DFT results

## KNaLa2V2O8 [P21/m]
DFT (r2SCAN) results
largest atomic magnetic moment: 0.67 μB
magnetization: 0.00 T
E(lowest non-FM order) − E(FM): -68 meV per magnetic atom

## Cs₂NaAlAs₂ [Ibam]
r2SCAN+rVV10 results
net spin moment: 0.00 μ_B/atom

## Mn₁₃Ge₂ [P-1]
DFT (r2SCAN) results
calculated E_gap: 0.00 eV

## Mg₃Be₈Al₆GeSiN₁₆ [P3m1]
DFT (r2SCAN) results
electron effective mass in the lightest direction: 0.44 m_0
heaviest principal electron mass: 3.24 m_0
electron DOS mass: 0.92 m_0
CB to CB+1 separation ΔE at the CBM k-point: 0.37 eV
minimum energy separation to the next conduction band for states near the CBM: 0.18 eV
splitting between the spin-up and spin-down conduction band minima: 0.00 eV

## CsScReIr₄Ge₂ [P4/mmm]
DFT (r2SCAN) results
net spin moment: 0.00 μ_B/atom

## CdSn₄Se₅ [P3m1]
r2SCAN+rVV10 results
net spin moment: 0.00 μ_B/atom

## TaW₇ [Im-3m]
r2SCAN+rVV10 results
volume per atom: 16.0 Å^3/atom

## MnFeSi₂As₂ [C2/m]
DFT (r2SCAN) results
volume per atom: 16.4 Å^3/atom

## Ba₁₀(O₂)(PO₄)₆ [P-3]
a learned potential, harmonic, on a structure that the potential relaxed and DFT didn't results
lowest Γ-point optical phonon frequency from a machine-learned potential (negative if imaginary): 22 1/cm
MLIP highest zone-center phonon frequency without the non-analytical correction: 1106 1/cm
lowest phonon frequency at cell-doubling wavevectors from a machine-learning potential (negative if imaginary): 34 1/cm
imaginary soft-mode frequency from an ML potential (most negative value, 0 if none): 0 1/cm
phonon ω_max (MLIP): 1114 1/cm
mean phonon frequency ⟨ω⟩ (MLIP): 404 1/cm

## Ti₂MnAl(101) surface [Pmma], no spin
DFT (r2SCAN) results
γ_surf: 2.24 J m-2

## FePtGa [P6₃/mmc]
DFT (r2SCAN) results
bulk modulus B: 175 GPa

## Ca₂RhH₆ [Fm-3m]
DFT (r2SCAN) results
volume per atom: 10.3 Å^3/atom

## Ni₃IrO₆ [R3]
DFT (r2SCAN) results
calculated density: 7.94 g/cm^3
energy relative to competing phases: 36 meV/atom
cohesive energy Ec: 4.85 eV per atom
density of states at the Fermi level: 0.21 per eV per atom

## InAlO₃ [P6₃mc], H in an interstitial position
derived from HSE06, and from the study of a defect (r2SCAN, against HSE06's band edges) results
ΔEf(H⁺) for EF at the donor level of hydrogen: 2.15 eV

## CsMg₂RhSb₃O₁₁(OH) [P-1]
DFT (r2SCAN) results
shear elastic modulus: 39 GPa
Young's modulus: 105 GPa

## Ni₁₃Ir₈Al₂B₆ [Fm-3m]
DFT (r2SCAN) results
bulk modulus B: 241 GPa

## CaTe₂O₅ [Pbcn]
DFT (r2SCAN) results
calculated E_gap: 3.19 eV

## K2Zn(SO4)2·6H2O [P21/c]
an optimally tuned hybrid with spin-orbit coupling results
calculated E_gap: 9.34 eV

## TlAlAs₂S₅ [P1]
DFT (r2SCAN) results
volume per atom: 25.5 Å^3/atom

## MgBe₃Te₄ [I-42m], H in an interstitial position
DFT (r2SCAN) results
relaxation volume of one H interstitial: 5.7 Å3
net spin moment change of the simulation cell after inserting one hydrogen atom: 0.00 μB

## Ti₆GaC₅Sb [P3m1], face: (0 1 5)
DFT (r2SCAN) results
mean surface energy of the equilibrium morphology: 0.90 J m-2
percentage of total facet area from the dominant form in the equilibrium morphology: 57 %
flatness of the Wulff construction: 3.38
elongation of the equilibrium crystal habit: 1
ECS sphericity: 0.68
nanoparticle formation energy (size 5 nm): -0.722 eV per atom

## HfZr₂N₄ [I-42d]
DFT (r2SCAN) results
ion-clamped dielectric constant (r²SCAN): 10.86

## Ca₆HfO₈(010) surface [Cmmm]
DFT (r2SCAN) results
γ_surf: 0.77 J m-2

## MgIn₂SiP₄(103) surface [I-42m]
r2SCAN+rVV10 results
γ_surf: 1.04 J m-2

## CaCeAlO₄ [I4mm]
r2SCAN+U results
calculated density: 5.41 g/cm^3
energy relative to competing phases: 20 meV/atom

## MnReO₅ [P-1]
DFT (r2SCAN) results
bulk modulus B: 100 GPa

## Y₃CuSiSe₇ [P6₃], substitutional As impurity at the Se site
the study of a defect (r2SCAN, along one configuration coordinate) results
defect Huang-Rhys factor S: 16.5

## Sc₅Hf₃N₈ [R-3m]
DFT (r2SCAN) results
bulk modulus B: 237 GPa

## Hf₅Pt₂Cu₃In₃Sn₂ [C2]
r2SCAN+rVV10 results
bulk modulus B: 131 GPa

## MgTaOsIr(331) surface [F-43m]
DFT (r2SCAN) results
remark: may be polar
γ_surf: 3.00 J m-2

## Ta3Co2OsN [Fd-3m]
DFT (r2SCAN) results
net spin moment: 0.00 μ_B/atom

## NiIn₃(103) surface [I4/mmm], no spin
RPBE results
electron work function: 3.79 eV